DFT (PBEsol) gives ordered Ba0.5Sr1.5BiInS5 in No. 8 a volume per atom of 24.9 Å³/atom.
DFT (LDA) gives Ti2MoNi in No. 225 a volume per atom of 13.6 Å³/atom.
DFT (LDA) predicts that Y2CuZnAs2O2 in No. 115 (+2.4% (110) biaxial strain) has a volume per atom of 16.4 Å³/atom.
hybrid DFT (HSE06) predicts that Pt5Cd in No. 12 has a volume per atom of 15.7 Å³/atom.
PET-MAD-S 1.6+D3(BJ) (machine-learned potential) gives MgPb2I6 in No. 12 (+3% strain applied along the [010] axis) a volume per atom of 40.6 Å³/atom.
r²SCAN+D3(BJ) predicts that Te2Se in No. 58 has a volume per atom of 33.0 Å³/atom.
DFT (PBEsol) gives ordered PbZr0.5Ti0.5O3 in No. 8 (-4.5% (010) biaxial strain) a volume per atom of 12.8 Å³/atom.
HSE03+SOC predicts that LaTi2Zn in No. 99 has a volume per atom of 20.9 Å³/atom.